DFT results

crystal  case  method  sum of the sphere-projected local magnetic moments on the SiHF2 at 14.8 fs [μB]  sum of the sphere-projected local magnetic moments on the SiHF2 at 29.8 fs [μB]  sum of the sphere-projected local magnetic moments on the SiHF2 at 47.8 fs [μB]  sum of the sphere-projected local magnetic moments on the SiHF2 at 70.3 fs [μB]  sum of the sphere-projected local magnetic moments on the SiHF2 at 103.3 fs [μB]
hydrogen-terminated silicon (110) surface (one H per topmost atom) after uptake of 1.6 HF per square nanometer  recoil ejection of SiHF2 from the surface, single trajectory, recoil energy 4.869 eV, whole SiHF2 group kicked along the outward surface normal, 1 Si–Si bond to the surface, group's Si atom 0.91 Å below the topmost atom, 1.25 nm² cell, 0 K  r2SCAN molecular dynamics  0.00  0.00  0.00  0.00  0.00